Simulation summary

- cubic scandium arsenide (100)/cubic gallium phosphide (100) stack: r²SCAN+rVV10 with HSE06 band edges (remark: this method failed a lab check: a barrier's change between two metals on one substrate) electron barrier 1.77 eV, hole barrier 0.445 eV
- BaSi6/SiGe (100) interface: r²SCAN with HSE06 band edges electron barrier 0.982 eV, hole barrier 0.0521 eV
- tin/InAlAs2 (001) interface: r²SCAN with HSE06 band edges (remark: this method failed a lab check: a barrier's change between two contacts on one III–V crystal; this method failed a lab check: a barrier's change between two nitrides or other such compounds on Si or Ge) electron barrier 0.548 eV, hole barrier 0.812 eV
- 3C-Ag (110)/orthorhombic silver sulfate (011) stack, fit 2: r²SCAN+rVV10 with HSE06 band edges (remark: this method failed a lab check: a barrier's change between two metals on one substrate) electron barrier 1.54 eV, hole barrier 1.63 eV
- 3C-Ag (110)/orthorhombic Ag2BaSnSe4 (010) stack, fit 3: r²SCAN+rVV10 with HSE06 band edges (remark: this method failed a lab check: a barrier's change between two metals on one substrate) electron barrier 0.871 eV, hole barrier 0.00178 eV
- I4/mmm TaNi2(001) on P63/mmc MoS2(0001): r²SCAN+rVV10 with HSE06 band edges (remark: this method failed a lab check: a barrier's change between two metals on one substrate) electron barrier 0.648 eV, hole barrier 0.798 eV
- face-centered cubic palladium (111)/hexagonal perovskite Ba5Ta4O15 (0001) stack: r²SCAN+rVV10 with HSE06 band edges (remark: this method failed a lab check: a barrier's change between two metals on one substrate) electron barrier 0.775 eV, hole barrier 3.57 eV
- tetragonal chromium dioxide (100)/orthorhombic perovskite barium titanate (100) stack: r²SCAN+rVV10 with HSE06 band edges (remark: this method failed a lab check: a barrier's change between two metals on one substrate) electron barrier 1.28 eV, hole barrier 2.24 eV